First-principles data

Task: estimate the r2SCAN-D4//ωB97X-D3(BJ) result for the reactant complex of the gas-phase abstraction Pt(MeCp)(CH3)3 + F → Pt(MeCp)(CH2)(CH3)2 + HF (doublet) (remark: not checked against measurements).
Answer: enthalpy at 298 K relative to the separated reactants -220.0 kJ/mol

Task: estimate the optB88-vdW//rev-vdW-DF2 result for the reaction 3 Pt(s) + Al(CH3)3(g) → Pt3Al(s) + 3/4 C(s) + 9/4 CH4(g) (remark: this method missed its lab check, putting depositions too far uphill).
Answer: electronic reaction energy -3.91 eV, reaction free energy with each gas at 1 bar (200 °C) -4.24 eV, reaction free energy with each gas at 1 bar (300 °C) -4.31 eV and reaction free energy with each gas at 1 bar (400 °C) -4.37 eV

Q: What does r2SCAN+rVV10 give for a supported Sn_4 cluster on bare TiC(100) (unreacted with the surface) (remark: this method missed its lab check)?
A: The energy of the heaped or upright form less the flat-lying form is 2.47 eV.

Task: estimate the ωB97X-D3(BJ) result for the reactant complex (RC) of the protolysis RhCl(PF3)2(g) + H2O2(g) → Rh(OOH)(PF3)2(g) + HCl(g) (singlet).
Answer: Rh-Cl distance (bond that the reaction breaks) 2.33 Å, Rh-Cl Mayer bond order (bond that the reaction breaks) 0.70, H-O distance (bond that the reaction breaks) 0.99 Å, H-O Mayer bond order (bond that the reaction breaks) 0.90, Rh-O distance (bond that the reaction forms) 2.19 Å and Rh-O Mayer bond order (bond that the reaction forms) 0.33

Q: What does PW6B95-D3(BJ)//ωB97X-D3(BJ) give for the reactant complex of the gas-phase protolysis MoOF4 + CH3CH(CH3)OH → MoO(CH3CH(CH3)O)F3 + HF (singlet) (remark: not checked against measurements)?
A: The enthalpy at 298 K relative to the separated reactants is -77.6 kJ/mol.

Q: What does r2SCAN+rVV10 give for the band of the Si-O stretch of OH bonded to Hf and Si (one mode per cell) at the reacting site before the step O-HfI3* + H2S → O-HfI2(SH)* + HI (earlier: HfI4 binds at O-H and loses I as HI) on α-cristobalite SiO2(101) with 4.9 single silanols per nm² (1.6 nm² cell) (remark: such values missed their lab check in r2SCAN+rVV10; less sure, as it couples to atoms that were held)?
A: The harmonic wavenumber is 817 cm-1 and the harmonic wavenumber with D in place of H is 803 cm-1.

Q: What does rev-vdW-DF2 give for the band of the symmetric N-C stretch of CH3 bonded to N (3 modes per cell) at the reacting site after the step O-H* + Hf(NMe2)4 → O-Hf(NMe2)3* + HNMe2 on hydroxylated MgO(111) at a bridging-OH coverage of 13.1 per nm² (0.9 nm² cell) (remark: such values missed their lab check in r2SCAN+rVV10; the product may have lower forms)?
A: The harmonic wavenumber (intensity-weighted mean) is 937 cm-1.

Q: What does DFT-r2SCAN give for a C substitutional on Si paired with a Ti substitutional on Si (CSi–TiSi) in β-silicon nitride [P63/m, No. 176] (net spin 1 μB at charge +1 and 0 μB at charge 0, in a metastable form at charge 0) (remark: from an extrapolated curve; such values missed their lab check)?
A: The relaxation energy (charge +1, from the geometry of charge 0) is 0.75 eV and the Huang Rhys factor (charge +1, from the geometry of charge 0) is 12.

Q: What does r2SCAN with semicore states give for a Zn atom (bonded to 4 O at 1.90 to 2.06 Å) (the 2nd highest in coupling of 3 such) in amorphous In-Zn oxide (In:Zn = 1:1) (defect-free, quenched sample 6) (remark: such values missed their lab check; a learned potential made the glass)?
A: The quadrupole coupling C_Q of ⁶⁷Zn is 27.0 MHz.

Q: What does DFT-r2SCAN give for a Ga substitutional on Zr paired with a Ti substitutional on Zr (GaZr–TiZr) in baddeleyite (zirconium dioxide) (charge -1)?
A: The Bader charge of Zr (one atom 2.9 Å from the defect's centre) is 2.66 e, the Bader charge of O (one atom 3.1 Å from the defect's centre, the lower in value of 2 sorts there) is -1.33 e, the Bader charge of O (one atom 3.1 Å from the defect's centre, the higher in value of 2 sorts there) is -1.24 e, the Bader charge of O (one atom 3.8 Å from the defect's centre, the lower in value of 2 sorts there) is -1.33 e, the Bader charge of O (one atom 3.8 Å from the defect's centre, the higher in value of 2 sorts there) is -1.27 e and the Bader charge of O (one atom 3.9 Å from the defect's centre) is -1.31 e.

Q: What does r2SCAN on HSE06 geometries give for C on N's site next to interstitial H in h-BN [P63/mmc] (at the measured lattice, charge -1, spin 1/2, about C3v symmetry, nucleus: B with 2 N at 1.45 Å and 1 C at 1.51 Å, 2.16 Å from the atom with the most spin, mean of 3 alike) (remark: this charge is never the stable one; in a test radical the isotropic part was over 25% off the all-electron value)?
A: The isotropic ¹¹B hyperfine coupling a is 8.31 MHz and the axial ¹¹B hyperfine coupling b (A∥ = a + 2b) is 4.98 MHz.

Q: What does PBEsol on r2SCAN geometries give for vacancy-assisted vanadium migration in platinum dialuminide [Fm-3m, No. 225] (on Al's site, paired with a vacancy of Al) (remark: the same calculation in r2SCAN missed its lab check)?
A: The activation energy of diffusion at a fixed vacancy concentration is 0.97 eV.

Q: What does DFT-r2SCAN give for Pt on Ru's site in amorphous Ru72B28 (mean over sites) (remark: not checked against measurements; a learned potential made the glass)?
A: The substitution energy (against bulk Pt and bulk Ru) is 0.04 eV.

Q: What does r2SCAN+rVV10 give for a parallel-stacked CdCl2 (top)/GaSe (bottom) bilayer in the AbbA BcA configuration (sites lettered from the bottom, anions in capitals, strained to a common lattice) (remark: not checked against measurements)?
A: The interlayer spacing between the facing atomic planes is 3.180 Å, the electrostatic potential step (vacuum above minus below) is 58.2 mV, the interlayer shear mode of rigid layers is 14.1 cm-1, the interlayer breathing mode of rigid layers is 28.1 cm-1 and the electron transfer from the lower layer to the upper is -1.23 ×10¹² cm⁻².

Q: What does rev-vdW-DF2 give for the sublimation 1/2 Ga2(C7H10F6NO2)2(Me)4(s) → GaC9F6H16NO2(g) (C7H10F6NO2 has SMILES COCCNCC([O-])(C(F)(F)F)C(F)(F)F) (molecular crystal, space group P21/c, 2 formula units per primitive cell, hypothetical packing copied from the In analogue) (remark: this method missed its lab check on differences between like compounds; the molecule's bonds changed as the crystal relaxed, so its structure may be wrong; the molecule's bonding changes as it leaves the crystal; this functional's sublimation energies depend on the pseudopotentials)?
A: The sublimation enthalpy at 298 K is 104.8 kJ/mol.

Task: estimate the HSE06 on r2SCAN geometries result for an O atom (bonded to 1 Ga and 2 Zn; 3.33 Å from the defect) at an O vacancy (charge 0; the missing O was bonded to 2 Ga and 1 Zn; nearest metals Ga at 1.4 Å, Ga at 1.7 Å, Zn at 2.1 Å, Ga at 3.5 Å and Ga at 3.8 Å) in amorphous GaZnO_x (Ga/Zn = 2/1) (remark: such values missed their lab check; a learned potential made the glass).
Answer: quadrupole coupling C_Q of ¹⁷O 5.69 MHz

Task: estimate the DFT-HSE06 result for oxygen interstitial near the interface between orthorhombic Hf0.5Zr0.5O2(100) and amorphous Al2O3 (0.6 Å into the orthorhombic Hf0.5Zr0.5O2 from interface 1, bonded to 1 Al + 1 Hf + 1 O + 1 Zr at charge +2, bonded to 1 Al + 1 Hf + 1 Zr at charge -2) (remark: one site in one model; this method missed its lab check).
Answer: isotropic O-17 hyperfine coupling of the atom with the most spin (charge state +1) -53.3 MHz

Q: What does DFT-HSE06 give for substitutional Sb paired with substitutional Te (SbSi–TeSi) in diamond cubic silicon [Fd-3m, No. 227] (charge 0, spin 1/2, about C3v symmetry, nucleus: Si with 4 Si at 2.35 to 2.36 Å, 3.87 Å from the atom with the most spin, mean of 3 alike) (remark: the cell is far too small for this state; the isotropic part lacks core polarization)?
A: The isotropic ²⁹Si hyperfine coupling a is -8.89 MHz and the axial ²⁹Si hyperfine coupling b (A∥ = a + 2b) is -0.82 MHz.

Q: What does ωB97X-D3(BJ) give for the gas-phase ligand exchange Ti(CH3CH(CH3)O)4 + Al(CH3)3 → Ti(CH3CH(CH3)O)3(CH3) + Al(CH3CH(CH3)O)(CH3)2?
A: The Ti-O distance (reacting bond in the first reactant) is 1.80 Å, the Ti-O Mayer bond order (reacting bond in the first reactant) is 0.97, the Hirshfeld charge on the Ti in the first reactant is 0.60 e, the Al-C distance (reacting bond in the second reactant) is 1.96 Å, the Al-C Mayer bond order (reacting bond in the second reactant) is 1.05 and the Hirshfeld charge on the Al in the second reactant is 0.59 e.

Q: What does r2SCAN on HSE06 geometries give for B on C's site next to Mg on Si's site in 4H-SiC [P63mc] (4H polytype, charge -2, spin 1/2, on the quasi-cubic site of C and the quasi-cubic site of Si, about C3v symmetry, nucleus: Si with 4 C at 1.89 to 1.91 Å, 2.89 Å from the atom with the most spin)?
A: The net spin on the atom (in its Voronoi cell) is 0.004 electrons.

Q: What does DFT-PBEsol give for tin cluster (n = 4) on a monolayer WS2 support (lowest form found, unreacted with the surface) (remark: the same calculation in r2SCAN+rVV10 missed its lab check; the program warned about an electronic state; the flat form isn't level)?
A: The binding energy per atom against free atoms (positive if bound) is 2.63 eV.

Task: estimate the ωB97M-V/SMD//B3LYP-D4 result for the aqueous cleavage of the Si-O bond of Si(OH)3-OC2H5 (a cluster model of deposited SiO2) by water (3 further explicit waters, in pure water, associative path) (remark: this method missed its lab check).
Answer: gas-phase electronic part of the Gibbs energy barrier at 25 °C 15.9 kJ/mol, continuum solvation part of the Gibbs energy barrier at 25 °C 8.2 kJ/mol, zero-point part of the Gibbs energy barrier at 25 °C 16.4 kJ/mol, thermal enthalpy part of the Gibbs energy barrier at 25 °C -6.8 kJ/mol and entropic (-TΔS) part of the Gibbs energy barrier at 25 °C 60.2 kJ/mol

Task: estimate the LAK with a full core hole on r2SCAN geometries result for the O atom (of those within 4 Å) whose 1s level changes most at an O vacancy (charge +2) in amorphous 1:3:2 indium-gallium-zinc oxide (remark: such values missed their lab check; a learned potential made the glass; some sites include a lasting rearrangement of the glass).
Answer: shift of the centroid of the O K-edge absorption (relative to the same atom without the defect, mean over the 5 sites where it's bonded to 1 In and 2 Ga) -0.02 eV, shift of the centroid of the O K-edge absorption (relative to the same atom without the defect, mean over the 6 sites where it's bonded to 1 In, 2 Ga and 1 Zn) -0.22 eV, shift of the centroid of the O K-edge absorption (relative to the same atom without the defect, mean over the 3 sites where it's bonded to 1 In, 1 Ga and 1 Zn) -0.06 eV and shift of the centroid of the O K-edge absorption (relative to the same atom without the defect, mean over the 3 sites where it's bonded to 1 In, 1 Ga and 2 Zn) -0.09 eV

Q: What does LAK on r2SCAN geometries give for an In atom (with a share of the trapped electrons; neighbours O at 2.13, 2.18, 2.23 and 2.28 Å; H at 2.10 Å; nearest metal In at 3.02 Å; 1.98 Å from the defect) at an O vacancy holding one H (charge -1; as H on metal; the missing O was bonded to 2 In and 1 Ga; nearest metals In at 2.0 Å, In at 2.1 Å, Ga at 2.1 Å, Zn at 2.7 Å and Zn at 3.2 Å) in amorphous 2:1:1 indium-gallium-zinc oxide (remark: such values missed their lab check, which had only other elements; a learned potential made the glass; it may ionize in a larger cell; metals trap two of the electrons, and in HSE06 such forms are almost never as stable as charge +1)?
A: The quadrupole coupling C_Q of ¹¹⁵In is 199 MHz and the field-gradient asymmetry η is 0.32.